Calculated properties

Crystal	Space group	Functional	Lowest zone-center optical phonon frequency (negative if imaginary) [cm-1]
Cu₄V₃Ta	Pmm2, No. 25	PET-OMat-S (machine-learned potential)	109.8